Formula	Space group	Case	Theory	Formation energy per atom [eV per atom]	experiment
delafossite cuprous ferrite	-	-	r²SCAN+U	-1.3	formation enthalpy -127.3 kcal/mol (single crystal, 298 K)
HgIn2Se2	P-6m2	-	r²SCAN+rVV10	-0.5	-
BaPdSnBi	Cmcm	-	r²SCAN+rVV10	-0.8	-
Hg3O	P-1	NM calculation	r²SCAN+rVV10	-0.2	-
La2CuTaN4	P4/mmm	-	r²SCAN	-1.2	-
KLuS2 (potassium lutetium sulfide)	R-3m	-	HSE06+D3	-2.2	-
BeCdSi2As4	I-4	-	r²SCAN+rVV10	-0.2	-
InAlHfS5	P-3m1	-	r²SCAN+rVV10	-1.3	-